DFT results

Compound  Symmetry  Case  Functional  Remark  Result
LaAl₂Si₂  I4/mmm  neutral La-site vacancy, 45-atom simulation cell  r²SCAN+SOC  -  density of states N(E) averaged over approximately EF ± 0.4 eV 0.390 states/eV per atom
HgBiAs  P3m1  neutral Hg-site vacancy, 27-atom simulation cell  MVS  -  density of states N(E) averaged over approximately EF ± 0.4 eV 0.218 states/eV per atom
Ba2Au6ZnGa  R-3m  Si substituting for Ga, 1 in 4  r²SCAN+SOC  -  density of states N(E) averaged over approximately EF ± 0.4 eV 0.406 states/eV per atom
SrCa₂YSe₄  P2/m  neutral Sr self-interstitial, 32-atom simulation cell  HSE06  -  density of states N(E) averaged over approximately EF ± 0.4 eV 0.280 states/eV per atom
Ti2Ni2Ag  P4/mbm  Nb substituting for Ti, 1 in 12  r²SCAN+SOC  -  density of states N(E) averaged over approximately EF ± 0.4 eV 0.767 states/eV per atom
YSc₂GaO  Cmcm  -  HSEsol+SOC  -  density of states N(E) averaged over approximately EF ± 0.4 eV 0.556 states/eV per atom
Zr₄NbCN₄  R3̄m  neutral Nb antisite on the Zr site (next to 6 N), 30-atom simulation cell  HSE06  -  density of states N(E) averaged over approximately EF ± 0.4 eV 0.223 states/eV per atom
PdZn₂F₆  P3̄1m  neutral H interstitial, 27-atom simulation cell  r²SCAN+SOC  doubtful: a missing or small moment may come from starting with too little spin, or none  density of states N(E) averaged over approximately EF ± 0.4 eV 0.452 states/eV per atom
Y₂Ni₃AlSi₄  P4̄m2  neutral Al self-interstitial, 30-atom simulation cell  r2SCAN  -  density of states N(E) averaged over approximately EF ± 0.4 eV 0.278 states/eV per atom
MnRh6In5  Cmmm  -  r2SCAN  -  density of states N(E) averaged over approximately EF ± 0.4 eV 0.338 states/eV per atom; spin polarization near EF 7.68 %; largest atomic spin magnetic moment 4.135 μB
anti-CdI2-type dititanium monoxide  P3̄m1  substitutional As impurity at the Ti site, 1 out of 18  HSE12s  -  density of states N(E) averaged over approximately EF ± 0.4 eV 0.317 states/eV per atom
CaCuIn  P31m  neutral Cu antisite on the In site, 27-atom simulation cell  LDA  -  density of states N(E) averaged over approximately EF ± 0.4 eV 0.558 states/eV per atom